HSE06 on r²SCAN+rVV10 geometries gives polar orthorhombic (Pca21) Hf0.5Zr0.5O2 with Lu on 12.5% of the cation sites and Ta on 12.5% of the cation sites (stress-free, one quasi-random Hf12Zr12Lu4Ta4O64 cell, uniform polarization reversal through the tetragonal structure) a computed energy gap (at the transition state) of 5.4 eV.
RPBE//rev-vdW-DF2 gives the reaction SiCl2* → SiCl* + Cl* on Si-terminated ZrSi2(021) (axes c < a < b) (remark: not checked against measurements) a reaction energy E$_{rxn}$, non-interacting separate adsorbates of -0.78 eV.
DFT-PBEsol gives the band of the symmetric Ru-O stretch of OH bonded to three Ru (mixed with the skeletal bend at Ru bonded to O and 9 Ru; one mode per cell) at the reacting site after the step H2O → OH* + H* (H2O dissociates at a bond to H) on Ru(0001) (clean) (1.0 nm² supercell) (remark: not checked against measurements; the product may have lower forms) an absolute IR intensity A per cell (E-field perpendicular to the surface) of 1.4 km/mol.
scalar-relativistic ωB97M-V predicts that a pair of neutral Cr and Cs atoms in vacuum (lowest-lying state found, measured from the free-atom dissociation limit) (remark: not checked against measurements) has a V(r = 0.7 Å) of 651.7 eV, a V(r = 0.8 Å) of 410.0 eV, a V(r = 0.9 Å) of 266.0 eV, a V(r = 1 Å) of 171.9 eV, a V(r = 1.1 Å) of 112.4 eV and a V(r = 1.2 Å) of 75.93 eV.
r²SCAN ΔSCF on r²SCAN+rVV10 geometries gives a C atom (bonded to 3 H and C) of intact adsorbed HNEtMe on pristine (010) facet of Pnma NiSi (smallest lattice constant b) (adsorbed at a surface density of 0.89 × 10¹⁴ per cm²) (remark: its lab check passed, but had no case like this; the thin slab distorts; the surface is metastable, as it has a lower form; the hole is probably overscreened in this small cell) an E$_{B}$(C 1s) (E$_{F}$ = 0, calibrated to one experimental line) of 285.86 eV.
HSE06-D3//r²SCAN+rVV10 predicts that SiCl$_{2}$/fluorinated m-HfO$_{2}$($\bar{1}$11) (18.3 F nm⁻²) (molecular adsorption, coverage 0.76 nm⁻²) (remark: not checked against measurements; the surface is metastable, as it has a lower form) has an E$_{slab}$+ads − E$_{slab}$ − E$_{ads}$,free of -0.63 eV.
TASK on r²SCAN geometries gives InGaZnO4 (R3m) with Ge on 11.1% of the Zn sites (1.4×10²¹ cm⁻³) (crystal with Ga and Zn in separate layers, periodic array of neutral dopants, at the undoped r2SCAN lattice, no spin-orbit coupling) (remark: not checked against measurements) a ratio of doped to pristine band group velocity at the Fermi level, with supercell folding corrected for of 1.06, a spectral weight retained by the unfolded band at E$_{F}$ of 92 %, a Ge contribution to the band at the Fermi level of 3.7 % and a replaced-atom character of the undoped band at the Fermi surface of 1.1 %.
DFT (LDA) gives a single layer of SnS-type SnSe (ε$_{biaxial}$ = -1%, nonpolar geometry using the polar state's lattice vectors) (remark: not checked against measurements; it has no polar well) a total energy with respect to the polar structure of 0.00 meV per 4-atom cell.